Calculated properties

Formula	Symmetry	Case	Theory	Remark	avg. 1NN shell distance (As site) [Å]
Sr2BiAsO2Te3	Cm	-	HSE	-	1.763
FePtAs6	C2/m	-	r²SCAN	-	2.468
Al3B5N5As3	P3m1	-	r2SCAN+rVV10	doubtful: the result may have an error that comes from the set-up or the analysis	2.440
C16H8Br2As2O2	P21/c	-	HSE06+D3	doubtful: the cells may differ in a second way, such as a distortion that only some of them made, so their differences needn't come from the stated change	1.883
InGaB2As4	P1	constrained to the InGaB2P4 lattice	r²SCAN	doubtful: the result may have an error that comes from the set-up or the analysis	2.170
C10H4As2S2	P21/c	-	r2SCAN+D3(BJ)	-	1.665
Sr2As2O2Se3	C2/m	-	HSE	-	1.755
SrAs	C2/m	-	r²SCAN	-	2.968